Computed values

compound  symmetry  system  method  remark  result
hexagonal LuHSe  P$\bar{6}$m2  -  r²SCAN  -  average QTAIM charge of Lu 1.88 e; average QTAIM charge of H -0.63 e; average QTAIM charge of Se -1.25 e
tetragonal Rh$_{4}$Mg$_{3}$Y  P4/mmm  -  r²SCAN  -  ΔE$_{f}$ -0.59 eV/atom
Na2SnSi2O7  P-1  -  r²SCAN  -  ⟨V$_{Bader}$⟩(Na) 8.5 Å3; ⟨V$_{Bader}$⟩(Sn) 9.6 Å3; ⟨V$_{Bader}$⟩(Si) 2.8 Å3; ⟨V$_{Bader}$⟩(O) 15.8 Å3
orthorhombic Ca$_{4}$CN$_{4}$  Pnma  -  r²SCAN  -  electron effective mass m$_{e}$* along the b direction 0.46 mₑ; electron mass parallel to the c-axis 0.65 mₑ; effective electron mass in the a direction 0.76 mₑ
monoclinic SnNiK$_{2}$O$_{4}$  C2  -  r2SCAN+U  -  electron DOS mass m$_{de}$ 0.27 mₑ; 300 K effective density of conduction-band states N$_{C}$ 3.5e+18 per cm³; energy difference from the first conduction band to the next with the same spin 1.14 eV; energy distance to the bottom of the conduction band of opposite spin 0.06 eV; valence-band hole effective mass 2.8 mₑ; hole density-of-states effective mass 2.3 mₑ
Sn3P2Se6  P-3  -  r2SCAN+rVV10  -  Im ε$_{inter}$ at ħω = 3 eV 15; Im ε$_{inter}$ at ħω = 5 eV 9.2
monoclinic IrCuSr$_{3}$O$_{6}$  C2/c  193Ir Mössbauer spectrum  r²SCAN  -  Ir Mössbauer shift δ (w.r.t. Ir metal) -0.72 mm/s
hexagonal HoH$_{3}$  -  -  r²SCAN  -  Ho–H nearest-neighbor distance 2.11 Å; smallest hydrogen–hydrogen separation d$_{min}$ 2.11 Å
triclinic Mn$_{5}$RbS$_{8}$  P1  -  r2SCAN shifted to the HSE06 gap  -  589 nm refractive index along an indicatrix axis inclined at 28° to a 2.74; refractive index for 589 nm light polarised at an angle of 43° to the b-axis 3.46; n (λ = 589 nm, E at 35° to c) 3.39
Cs2LiRhH6  P-3m1  -  r²SCAN  -  E$_{g}$ (r2SCAN, no SOC) 3.48 eV
monoclinic AuBiS$_{2}$  Cm  -  r2SCAN+rVV10  -  ⟨V$_{Bader}$⟩(Bi) 23.2 Å3; ⟨V$_{Bader}$⟩(Au) 24.3 Å3; ⟨V$_{Bader}$⟩(S) 24.9 Å3
tetragonal AgMg$_{4}$Ca$_{5}$  P4/mmm  -  r²SCAN  -  Ca 3d contribution to N(E$_{F}$) in states per eV per Ca atom 0.82; Ag 4d contribution to N(E$_{F}$) in states per eV per Ag atom 0.026
C14H18F6N2O2  P-1  -  r2SCAN+SOC  -  spin splitting ΔE$_{VB}$ 0.00 meV; valence-band linear Rashba/Dresselhaus spin-splitting coefficient 0.00 eV Å; conduction-band spin splitting Δ$_{c}$ 0.00 meV; conduction band spin splitting parameter α$_{c}$ 0.00 eV Å
tetragonal PdMg$_{3}$Sc$_{4}$  P4/mmm  -  r²SCAN  -  V/N 21.8 Å³/atom
cubic AlIrY$_{4}$  F$\bar{4}$3m  -  r²SCAN  metallic, and in good metals electrons carry most of the heat  Pugh's ratio B/G 2.22; speed of longitudinal sound waves 4.25 km s⁻¹; transverse elastic wave velocity v$_{t}$ 2.26 km s⁻¹; average acoustic velocity 2.52 km s⁻¹; characteristic Debye temperature Θ 254 K; minimum phonon thermal conductivity 0.56 W m⁻¹ K⁻¹
Hf9InSn2  P4/mmm  -  r²SCAN  -  Hf–Sn nearest-neighbor distance 3.11 Å; smallest hafnium–hafnium separation d$_{min}$ 3.12 Å; Hf–In nearest-neighbor distance 3.12 Å
SrScPd2Al4  Amm2  -  r²SCAN  -  ratio of absorption cross-section to particle volume for a small sphere suspended in water at wavelengths of 400 to 700 nm 18 μm²/μm³; ratio of absorption cross-section to particle volume for a small sphere suspended in water at wavelengths of 700 to 1350 nm 6.4 μm²/μm³
rhombohedral InRh$_{8}$Ca$_{3}$  R3m  -  r²SCAN  -  modulus of rigidity 52.2 GPa; Young modulus 140 GPa; Poisson coefficient 0.34; density 8.50 g/cm3; B 148 GPa; elastic anisotropy index Aᵁ 0.32
cubic Pt$_{2}$Pu  Fd$\bar{3}$m  -  r²SCAN  -  ratio of absorption cross-section to particle volume for a small sphere suspended in water at wavelengths of 400 to 700 nm 12 μm²/μm³; ratio of absorption cross-section to particle volume for a small sphere suspended in water at wavelengths of 700 to 1350 nm 4.3 μm²/μm³
orthorhombic neodymium gold phosphide (Nd2AuP3)  Pnma, No. 62  -  r²SCAN  -  average QTAIM charge of Nd 1.72 e; average QTAIM charge of Au -0.49 e; average QTAIM charge of P -0.98 e
InNbTe2  P-6m2  -  r2SCAN+rVV10  -  Im ε$_{inter}$ at ħω = 3 eV 10; Im ε$_{inter}$ at ħω = 5 eV 11
NiRuZnGa  F-43m  -  r²SCAN  -  V/N 12.6 Å³/atom
tetragonal Au$_{2}$MgSr$_{2}$  P4/mbm  -  r²SCAN  -  Sr 4d contribution to N(E$_{F}$) in states per eV per Sr atom 0.65; Au 5d contribution to N(E$_{F}$) in states per eV per Au atom 0.040
tetragonal ZnCrY$_{2}$C  P4/mmm  -  r²SCAN  -  unscreened intraband plasma energy 2.92 eV; unscreened plasma energy (minimum over polarisation directions) 2.70 eV; lowest plasmon energy 14.21 eV; solar absorptance at zero transmittance 53 %; T$_{vis}$ of a 10 nm film 27 %; width of the hyperbolic frequency range 0.00 eV